Computed values

DFT-r2SCAN run on CuSrGe3 (#107) (remark: without LO-TO splitting) finished: highest phonon wavenumber at q = 0 (without LO–TO splitting) = 219 cm^-1
PET-OMat-S+D3(BJ) (machine-learned potential) run on Hg2Cd5STe6 (#8) (remark: without LO-TO splitting) finished: highest phonon wavenumber at q = 0 (without LO–TO splitting) = 252 cm^-1
DFT (LDA) run on wurtzite aluminum monophosphide (#186), (0001) in-plane biaxial strain of -1.5% (remark: without LO-TO splitting) finished: highest phonon wavenumber at q = 0 (without LO–TO splitting) = 451 cm^-1
DFT-PBEsol run on Zn11Mn3 (#71) (remark: without LO-TO splitting) finished: highest phonon wavenumber at q = 0 (without LO–TO splitting) = 278 cm^-1